Calculated properties

DFT-LDA run on PdPtSi₂ (Pmn2₁), +1.6% biaxial strain in the (001) plane finished: distance from Pt to its farthest first-shell neighbor = 2.904 angstrom, strain along the (001) plane normal = -1.560 %